the gas-phase dissociative electron attachment e⁻ + GaCl(OH) → Ga(OH) + Cl⁻ by CCSD(T)//ωB97X-D3(BJ) (remark: not checked against measurements) → 0 K thermochemical limit for the reaction -1.46 eV
electron-induced loss of a singly charged chlorine cation from gas-phase InCl2Br leaving neutral InClBr and 2 free electrons by r2SCAN-D4//ωB97X-D3(BJ) (remark: not checked against measurements) → 0 K thermochemical limit for the reaction 16.61 eV